Calculated properties

Crystal; System; Method; Remark; Binding energy (positive if bound) relative to a free Br atom (charge 0 before and after) [eV]; Binding energy (positive if bound) relative to a free Br atom (Fermi level at mid-gap of GaN) [eV]
Ga DB (N_3 back-bonds) with added Br, Si3N4 on polar GaN, near-interface; at a depth of 0.6 Å in GaN, measured from interface 1 between its Ga face (0001) and Si3N4; HISS; "one site in one model; the site was built around H, so may be tight; a lower structure may be missing; the passivant also bonds to other atoms; not checked against measurements"; 2.22; 1.13